Calculated properties

With DFT-r2SCAN, we obtain for Mg2GeHfO6 (R3) a crystallographic density D$_x$ of 6.248 g/cm^3, an average nearest-neighbour interatomic distance of 1.953 Å, an a-axis lattice constant of 5.137 Å, a length of lattice vector c of 13.81 Å and an average nearest-neighbor distance at the 6-coordinate Hf site of 2.093 Å. With DFT-PBEsol, we obtain for PtInGa (F$\bar{4}$3m, cubic) a crystallographic density D$_x$ of 10.74 g/cm^3, an average nearest-neighbour interatomic distance of 2.672 Å, an a-axis lattice constant of 6.170 Å and an average nearest-neighbor distance at the 4-coordinate Ga site of 2.672 Å. With DFT-PBE, we obtain for ordered Ta$_{0.25}$Nb$_{0.75}$P (P1, triclinic) (P1 configuration, 50% heteroatomic pairs) a crystallographic density D$_x$ of 7.596 g/cm^3, an average nearest-neighbour interatomic distance of 2.537 Å, an a-axis lattice constant of 6.183 Å, a length of lattice vector b of 6.682 Å and a length of lattice vector c of 7.471 Å. With DFT-PBEsol, we obtain for ordered CdS$_{0.625}$Se$_{0.375}$ (P3m1, trigonal) a crystallographic density D$_x$ of 5.187 g/cm^3, an average nearest-neighbour interatomic distance of 2.547 Å, an a-axis lattice constant of 4.186 Å, a length of lattice vector c of 27.35 Å and an average nearest-neighbor distance at the 4-coordinate Cd site of 2.565 Å.